Simulation summary

## Cs₂TiSb₂ (Ibam, #72), neutral point defect V_Cs, 30-atom cell
DFT-PBEsol results
calculated HOMO-LUMO gap: 0.000 eV

## Y3RuAl3Sn2 (P-62m), (10-10) surface, 18.6 Å film
DFT-HSE06 results
electronic density of states near the Fermi level (within about 0.2 eV): 0.258 states/eV per atom

## Ca₃Pd₂Sn₃ (P-1, #2)
DFT-r2SCAN results
electronic density of states near the Fermi level (within about 0.4 eV): 0.371 states/eV per atom

## CaNi4B (P6/mmm), Ga substituting for B, 1 in 6
DFT-HSE06 results
remark: doubtful: it includes the strain energy of another functional's geometry
substitution energy: 1.25 eV